Formula	Space group	Method	Result
Cd1 Cu2 S3 Se1 Si1	No. 8	r²SCANh	total (electronic + ionic) dielectric constant 9
Bi6 In2 Sr5	No. 55	r²SCAN+rVV10	computed E_gap 0.0 eV